Calculated properties

rutile SnO2 [P4_2/mnm], Cd substitutional on Sn (CdSn), μ_tot(q = +1) = 3 μB, μ_tot(q = 0) = 2 μB, q = 0 in a metastable atomic configuration / DD-r2SCAN + one-dimensional multiphonon theory with HSE06 coupling (remark: such values missed their lab check badly, and real capture can be far faster) / direct non-radiative multiphonon capture cross-section for holes at 300 K, defect initially in charge state 0 6.3e-17 cm²
wurtzite AlN, Ir substitutional on Al (IrAl), total spin moment of 3 μB in the -1 charge state and 2 μB in the -2 charge state / DD-r2SCAN + one-dimensional multiphonon theory with HSE06 coupling (remark: the carrier changes its orbital on the way; from an extrapolated curve; such values missed their lab check badly, and real capture can be far faster) / σn (direct multiphonon, 300 K, q = -1) 5.3e-18 cm²